monoclinic zirconium oxide in #14, Ta_Zr-C_O associate, charge 0, spin 1/2, on the O site with 4 Zr at a mean 2.21 Å, about C1 symmetry, nucleus: O with 3 Zr at 2.15 to 2.28 Å and 1 Ta at 2.21 Å, 2.54 Å from the atom with the most spin | HSE06 hybrid DFT (remark: this charge is never the stable one) | site-projected net spin of p character (PAW sphere): 0.044 electrons
monoclinic HfO2 in P21/c, F on O's site next to Sc on Hf's site, charge +1, spin 1/2, on the O site with 3 Hf at a mean 2.08 Å, about C1 symmetry, nucleus: O with 1 Sc at 2.16 Å and 2 Hf at 2.17 to 2.23 Å, with the most spin | HSE06 hybrid DFT | site-projected net spin of p character (PAW sphere): 0.655 electrons